Simulation summary

Formula & Space group & Theory & Remark & Highest optical phonon frequency at Γ [cm^-1] \\
\hline
tetragonal InPO$_4$ (indium phosphate) & I4$_1$/amd, tetragonal & LDA & without LO-TO splitting & 1063 \\